We ran rev-vdW-DF2 on subsurface interstitial N under the stepped Ir(211) surface (the most weakly bound atom of an adsorbed layer of 5.5 N atoms/nm² (4 per cell), with the others left on the surface, most stable site up to 2.15 Å deep) and found that its height of the nitrogen atom over the uppermost atoms of the pristine surface is -0.91 angstrom, its r(N–nearest Ir) is 1.93 angstrom, its r(N···N) to the closest other N in the layer is 2.87 angstrom and its AIM atomic charge q_N is -0.78 e.
When interstitial nitrogen beneath the stepped Mo(321) surface (least tightly bound of 6 adsorbed N per cell (10.8 per nm²), incorporated at its most favorable site 2.15 to 4.3 Å into the slab, with the others kept on the surface) is calculated with rev-vdW-DF2 (remark: a whole plane shifted sideways, so it may depend on the slab's size), the height of the nitrogen atom over the uppermost atoms of the pristine surface is -3.44 angstrom, the r(N–nearest Mo) is 1.98 angstrom, the r(N···N) to the closest other N in the layer is 4.62 angstrom and the AIM atomic charge q_N is -1.45 e.
We ran rev-vdW-DF2 on subsurface interstitial N under the stepped Rh(211) surface (the most weakly bound atom of an adsorbed layer of 5.6 N atoms/nm² (4 per cell), with the others left on the surface, most stable site up to 2.15 Å deep) and found that its height of the nitrogen atom over the uppermost atoms of the pristine surface is -0.55 angstrom, its r(N–nearest Rh) is 1.86 angstrom, its r(N···N) to the closest other N in the layer is 3.24 angstrom and its AIM atomic charge q_N is -0.75 e.